[B3LYP] rhombohedral RbFeF₆ (R3̄m, #166): elastic constant C44 = 4.65 GPa, largest spin moment on one atom = 2.537 μB, Poisson's ratio (Hill average) = 0.308, longitudinal speed of sound in a polycrystal = 2.580 km/s, transverse speed of sound in a polycrystal = 1.359 km/s, elastic Debye temperature = 177.3 K